Computed values

Q: What does DD-RSH-CAM give for interstitial As in YAl3N4 (Cm) (an ordered alloy) (remark: this charge state isn't settled)?
A: The distance from the As atom to its nearest neighbour, N (charge +3) is 1.87 Å, the distance from the As atom to its nearest neighbour, N (charge +1) is 1.87 Å, the distance from the As atom to its nearest neighbour, N (charge 0) is 1.83 Å and the distance from the As atom to its nearest neighbour, N (charge -2) is 1.97 Å.

Task: estimate the DD-RSH-CAM result for As$_{i}$ in anosovite-type Ta$_{3}$N$_{5}$.
Answer: distance from the As atom to its nearest neighbour, N (charge +3) 1.87 Å, distance from the As atom to its nearest neighbour, N (charge +1) 1.98 Å and distance from the As atom to its nearest neighbour, N (charge -1) 2.00 Å

Task: estimate the DD-RSH-CAM result for As$_{Al}$ in Al$_{7}$BN$_{8}$ (Cm, no. 8) (atomically ordered alloy, substitution at the 4b Wyckoff site, 4 neighbouring N atoms, average site–N distance 1.90 Å) (remark: this charge state isn't settled).
Answer: distance from the As atom to its nearest neighbour, N (charge -4) 2.12 Å and displacement of the As atom from the lattice site (charge -4) 0.72 Å

Task: estimate the HSE06 hybrid DFT result for As$_{i}$ in InAl$_{7}$N$_{8}$ (Cm, no. 8) (alloy with an ordered atomic arrangement) (remark: the guest may have taken a host atom's site).
Answer: distance from the As atom to its nearest neighbour, N (charge +5) 1.78 Å